Simulation summary

compound	space group	case	method	remark	result	measured
ZnNiLa2	P2_1/m	-	linear response in r2SCAN	-	dimensionless e-ph coupling constant 0.63	-
Al2V5C3	R-3m	(0001) slab	r²SCAN	-	γ_surf 2.42 J/m^2	-
Ca3SbN	P6_3/mmc	wavelength: 980, thickness: 1500, diameter: 30, bias: 3, gap: HSE06, bands: semilocal	HSE06, with r2SCAN's spin-orbit correction	-	calculated bandgap of the photodiode absorber 1.61 eV	-
Zn3BeTe4	I-42m	temperature: 300, grain: 50	Boltzmann equation in r2SCAN	-	average κ_L at 300 K (BTE, r2SCAN) 14.46 W/m·K; minimum principal component of κ_ph(300 K) from the BTE at the r²SCAN level 13.59 W/m·K; κ_L anisotropy (max/min) at 300 K from the r²SCAN phonon BTE 1.10; average frequency-normalised phonon linewidth at 300 K (Boltzmann transport, r2SCAN) 0.69 %; off-diagonal share of the lattice thermal conductivity at 300 K from r2SCAN Boltzmann transport 0.64 %; r²SCAN κ_l,avg at T = 300 K and grain size d = 50 nm 3.9 W/m·K	-
CaGeO3	C2/c	-	r²SCAN	-	rigidity modulus 41 GPa; modulus of elasticity 108 GPa	CaGeO3 (perovskite, Pnma): shear modulus = 109 GPa (isotropic aggregate)
CrCuSe2	R3m	-	HSE06	-	thermal-conductivity-weighted median phonon mean free path at 300 K from HSE06 BTE calculations 44.8 nm; Γ_4ph/Γ_total of heat-carrying modes (300 K, BTE, HSE06) 17.0 %	-
wolframite TaInO4	P2/c	gap: HSE06, wavelength: 589, thickness: 500	r2SCAN with independent particles and HSE06's gap, at long wavelengths	-	n(0) (IPA) 2.06; independent-particle birefringence Δn in the long-wavelength limit 0.062	-
NiSc2Ge	P2_1/m	-	PBEsol, from the Fermi surface	-	average plasma frequency ω_p 1.91 eV	-
BaSi7P10	P1	-	r²SCAN	-	ΔE_f -0.37 eV atom⁻¹	-
Cu2Ac3Si4	C2/m	-	r²SCAN	-	magnetization M 0.00 μ_B/atom	-
1T-FeCl2	-	-	r2SCAN+rVV10	-	ΔE_f -1.15 eV atom⁻¹	FeCl2 (R-3m): formation enthalpy = -341.79 kJ/mol (298.15 K)
V2CoMgBa2F14	C2/c	-	r2SCAN+U	-	volume per atom 13.2 A^3/atom	-
CaRhBi	Pnma	(201) surface	r2SCAN+rVV10	-	work function Φ 3.42 eV	-
In4Co	Im-3m	-	r2SCAN+rVV10, from the Fermi surface	-	average plasma frequency ω_p 6.58 eV	-
popovite (Cu5O10As2)	-	-	HSE06	-	maximum phonon frequency ω_max at Γ (HSE06, no NAC) 870 1/cm; maximum IR mode intensity calculated with HSE06 1301 km/mol per formula unit; total IR intensity per unit volume (HSE06) 45.93 km/mol per Å³; relative contribution of the most intense peak to the total infrared intensity at the HSE06 level 14 %; strongest IR-active phonon frequency from the HSE06 hybrid functional 781 1/cm	-
Os4Sc3Pa	P4/mmm	-	derived from Eliashberg theory (on r2SCAN's linear response, with PBEsol's spin-orbit correction)	-	depairing current density J_d of the defect-free crystal 0.00 MA/cm²	-
alpha-AlLi3H6	-	-	HSE06	-	calculated smallest direct gap 4.92 eV	-
InAsSe	Pbam	temperature: 300	Boltzmann equation in r2SCAN+rVV10	relaxed again to a volume 9% smaller than its try's	Tr(κ_L)/3 (r2SCAN, T = 300 K) 4.34 W/m·K; minimum principal component of κ_ph(300 K) from the BTE at the r²SCAN level 0.82 W/m·K; κ_L anisotropy (max/min) at 300 K from the r²SCAN phonon BTE 13.05; average frequency-normalised phonon linewidth at 300 K (Boltzmann transport, r2SCAN) 0.77 %; off-diagonal share of the lattice thermal conductivity at 300 K from r2SCAN Boltzmann transport 1.55 %	-
InMg2N	P6_3/mmc	-	phonons alone in r2SCAN, at 300 K	-	conduction-electron mean free path at 300 K calculated with r2SCAN plus any correction for spin-orbit interaction 4.8 nm; ρ_ph(300 K) from r2SCAN with any SOC correction 41.71 μΩ-cm	-
KHg12	Im-3	-	r²SCAN	-	ΔE_f -0.08 eV atom⁻¹	-
UCo	I213	-	r²SCAN	-	ΔE_f -0.13 eV atom⁻¹	-
Tc2N	P6_3/mmc	-	r²SCAN	-	density 10.44 g/cm^3; formation energy ΔE_cp relative to the most competing phases -27 meV atom⁻¹; energy of cohesion 5.98 eV atom⁻¹; DOS at E_F 0.46 per eV per atom	-
Ce3Te4	I-43d	-	r²SCAN	-	density 6.81 g/cm^3; formation energy ΔE_cp relative to the most competing phases -6 meV atom⁻¹; energy of cohesion 4.77 eV atom⁻¹; DOS at E_F 1.21 per eV per atom	-
AlGaN2	Pna2_1	(210) slab	r²SCAN	-	γ_surf 2.20 J/m^2	-